{"formula": "amorphous HfO2 with 6.7 F per nm²", "case": "Cl atom (bonded to Zr, and to 2 Hf of the surface) of intact adsorbed ZrCl4, coverage 0.84 per nm²", "xc": "r2SCAN+rVV10", "remark": "one small patch, and a learned potential made the glass; the surface is metastable, as it has a lower form; a bond of the surface opens", "internuclear distance of the chlorine-zirconium bond [Å]": 2.60, "minimum adsorbate–substrate bond length d(Cl–Hf) [Å]": 2.88, "maximum Cl–Hf bond distance to the substrate [Å]": 2.93, "height along the surface normal, measured from the adsorbate-free slab's topmost heavy atom [Å]": -1.2}